First-principles data

δ-tungsten mononitride
functional: r2SCAN
length of lattice vector a: 2.861 angstrom
lattice constant c: 2.893 angstrom
experimental value: a = 2.893, c = 2.826 Å (hexagonal, WC type (Bh), possibly oxygen-containing)

Zr2CoSi2(010) surface in C2/m, #12, 7.7-Å-thick slab
functional: r2SCAN
average nearest-neighbor distance ⟨dNN⟩: 2.430 angstrom
vertical distance between the film's topmost and bottommost nuclei: 6.274 angstrom
closest atom–atom distance: 2.167 angstrom

Mn2Fe3Pd3Ni2 in P4mm, (110) surface, 3.8 Å film
functional: HSE06
remark: not the ground state
computed energy band gap: 0.00 eV

SbSeCl in R-3m, #166, ultrathin sheet, 3L
functional: TASK
remark: doubtful
E_vac − E_CBM: 4.72 eV

Ag2MnF6 in C2/m, Pb substituting for Ag, 1 in 6
functional: r2SCAN
net spin magnetic moment per cell: 10 Bohr magnetons
largest single-site spin moment (m_max): 3.409 Bohr magnetons

Pd2In3 in P-3m1, #164, Sn dopant on a Pd site, dopant: Sn, 25%
functional: LDA
density of states N(E) averaged over approximately EF ± 0.4 eV: 0.415 states/eV per atom

MgRhIn2(001) surface in Cmcm, #63, 4.2-Å-thick slab
functional: r2SCAN
average nearest-neighbor distance ⟨dNN⟩: 2.661 angstrom
vertical distance between the film's topmost and bottommost nuclei: 3.337 angstrom
closest atom–atom distance: 2.627 angstrom

CsAgSe4 in P212121, #19, neutral Ag vacancy, pure-element reservoirs, 24-atom supercell
functional: PBEsol+D3(BJ)
remark: doubtful: it includes the strain energy of another functional's geometry
E_form: 0.98 eV

In3Au3PdSn2 in P3m1, Cd substituting for Sn (10-fold site), 1 in 8
functional: r2SCAN+SOC
remark: doubtful: it includes the strain energy of another functional's geometry
substitutional energy: -0.26 eV

Cd2HgTe3 in P-4m2, #115, neutral Cd vacancy (site 2 of 3), pure-element reservoirs, 24-atom supercell
functional: optB88-vdW
remark: doubtful: it includes the strain energy of another functional's geometry
E_form: 1.89 eV

A15 Cr3Rh in Pm-3n, #223, Zr dopant on a Cr site, 1-in-24 replacement
functional: PBEsol
remark: doubtful
length of lattice vector a: 4.612 angstrom
average distance from the dopant site to its 14 nearest neighbors: 2.757 angstrom
relative change in volume per atom: 2.612 %

FeAl in Pm-3m, Sn substituting for Fe, 1 in 16
functional: PBEsol+DMFT
largest long-lived d-shell local moment in the paramagnetic state: 0.891 Bohr magnetons
maximum instantaneous local moment of a d shell: 1.842 Bohr magnetons

Sr2Ni3 in Immm
functional: r2SCAN
ΔEf: 0.06 eV/atom

WTiO4(110) surface in Pmc21, #26, 7.2-Å-thick slab
functional: LDA
ionisation energy: 4.95 eV

Yb4Os7Ge6 in Im-3m, La substituting for Yb, 1 in 8
functional: HSEsol
density of states N(E) averaged over approximately EF ± 0.4 eV: 0.542 states/eV per atom

CaHf4S8 in R-3m, #166, neutral S vacancy (3-fold site), pure-element reservoirs, 26-atom supercell
functional: PBEsol
E_form: 4.13 eV